Calculated properties

Crystal & Case & Functional & Remark & Result \\
\hline
hydroxylated α-Al2O3(0001), with 15.3 bridging OH per nm² & Al atom (bonded to 3 H and N, and to O of the surface) of intact adsorbed AlH3(NMe3), coverage 0.73 per nm² & HSE06 ΔSCF on r²SCAN+rVV10 geometries & its lab check passed, but had no case like this; its calibration, in a metal, may not carry over & core-level Al 2p3/2 binding energy (from the vacuum level of the adsorbate-free surface, calibrated to one measured line) 77.34 eV \\
uncovered (111) face of aluminum & surface Al atom (bonded to 6 Al, and to N of the adsorbate; 0.6 Å above the adsorbate-free surface's top heavy atom; one of 2 alike) beside intact adsorbed ZrCp(NMe2)3, 0.91 nm⁻² coverage & PBEsol ΔSCF on r²SCAN+rVV10 geometries & its lab check passed, but had no case like this; partly dissociated, with a bond stretched by over 18% & core-level Al 2p3/2 binding energy (from the Fermi level, calibrated to one measured line) 72.93 eV; core-level Al 2p3/2 binding-energy shift (relative to the substrate's own line) 0.29 eV \\
bare AlN(10-10) & surface Al atom (bonded to 3 N, and to Ru of the adsorbate; 0.3 Å above the adsorbate-free surface's top heavy atom) beside intact adsorbed Ru(EtCp)2, coverage 0.59 per nm² & HSE06 ΔSCF on r²SCAN+rVV10 geometries & its lab check passed, but had no case like this; partly dissociated, with a bond stretched by over 18%; its calibration, in a metal, may not carry over & core-level Al 2p3/2 binding energy (from the vacuum level of the adsorbate-free surface, calibrated to one measured line) 77.63 eV \\